First-principles data

a shorted capacitor of polar (Pca21) Hf0.5Zr0.5O2 (111) between Pt(111) electrodes, 6 cation planes thick, ordered alloy, fcc Pt strained to fit the film, abrupt single-domain model, polarization counted from cubic fluorite, with 1 O added for each outermost cation at its top interface, polarized away from the top interface, at the interface that the polarization points toward by r2SCAN+rVV10 (remark: not checked against measurements; an electrode reconstructed) → number of contacts per unit area between film O and electrode Pt atoms 6.6 per nm², minimum distance between O in the film and Pt in the electrode 2.06 Å, average O(film)–Pt(electrode) contact distance 2.11 Å, number of contacts per unit area between film Hf and electrode Pt atoms 13.3 per nm², minimum distance between Hf in the film and Pt in the electrode 2.85 Å, average Hf(film)–Pt(electrode) contact distance 3.27 Å